CrAsS<sub>4</sub>, 2D form, ε<sub>biax</sub> = +0.75% in plane
functional: LDA+U
remark: not the ground state
largest spin moment on one atom: 3.101 μB

Zn<sub>6</sub>Cd<sub>2</sub>S<sub>7</sub>Se (P3m1)
functional: PBEsol
formation energy: -0.73 eV per atom

anti-Ruddlesden-Popper Sr<sub>4</sub>Sb<sub>2</sub>O
functional: PBEsol
theoretical band gap: 0.96 eV

CdHgSe<sub>2</sub> (P3m1)
functional: PET-OMat-S (machine-learned potential)
formation energy: -0.41 eV per atom

HfO2 (P42/nmc), -1.5% uniaxial strain along [100]
functional: PET-OMAD-S (machine-learned potential)
energy relative to the unstrained cell: 1.947 meV/atom
uniaxial stress, positive in tension: -3.839 GPa

OsSbSe (P2<sub>1</sub>/c)
functional: PW91
remark: doubtful
electron effective mass: 1.08 electron masses

VTi<sub>2</sub>HfS<sub>8</sub> (P2)
functional: PBE
formation energy: -1.06 eV per atom

Sr2MnO4 (I4/mmm)
functional: LDA
remark: doubtful
theoretical band gap: 0.52 eV

InCu<sub>2</sub>AlO<sub>4</sub> (P2/m)
functional: LAK
remark: doubtful: it includes the strain energy of another functional's geometry
formation energy: -1.88 eV per atom

Sc<sub>5</sub>Y<sub>2</sub>N<sub>7</sub> (R-3m), (0001) in-plane biaxial strain of +1%
functional: LDA
strain normal to the (0001) plane: -0.506 %

TiTaO4 (I-4m2)
functional: CHGNet 0.3.0 (machine-learned potential)
volume: 12.5 Å³ per atom

Bi<sub>3</sub>SbTe<sub>6</sub> (Cm)
functional: PBE+D3(BJ)
lattice constant a: 20.28 Å
lattice constant b: 4.356 Å
lattice constant c: 7.553 Å
density: 7.596 g/cm³
mean distance to the nearest neighbour: 3.069 Å
β of the conventional cell: 97.10 °